First-principles data

Compound, Case, Method, Remark, Result
"diamond(100)-(2×1), with one H on each dimer atom", "etch step (*C)2(*CH)CH + I(g) → (*C)2(*CH)C• + HI(g) (I• taking H), 1.01 nm² cell", r2SCAN+rVV10, "the gas has taken charge in one state, which semilocal DFT tends to put too low; without the halogen atom's spin-orbit coupling", ZPE contribution to the adsorption energy of the unreacted adsorbed state -0.02 eV
(2×1)-reconstructed Si(100) surface with each dimer atom capped by a single F, "etch step (*Si)2(*SiF)SiF + H2O(g) → (*Si)2SiF(OH) + *SiHF (H2O breaking the Si-Si dimer bond), lateral cell size: 1.18 nm²", r2SCAN+rVV10, -, ZPE(adsorbed reactant state) − ZPE(separated reactants) 0.08 eV
β-ZrF4(100) plus one ZrF4 formula unit, "ligand transfer F* + CCl4 → Cl* + CFCl3, which hands Cl to the added Zr atom (originally bonded to 6 F), in-plane supercell area: 1.54 nm2", r2SCAN+rVV10, -, "ZPE contribution to the adsorption energy of the unreacted adsorbed state 0.03 eV; zero-point energy correction to the reaction energy, from separated reactants to separated products 0.03 eV"
hydroxylated MgO(111) (13.1 bridging OH nm⁻²), "etch step *Mg + *OH + HF(g) → *Mg-F + H2O(g) (HF turning OH into H2O), lateral cell size: 0.91 nm²", r2SCAN+rVV10, -, ZPE(adsorbed reactant state) − ZPE(separated reactants) 0.06 eV; zero-point energy correction to the reaction energy from separated reactants to separated products 0.02 eV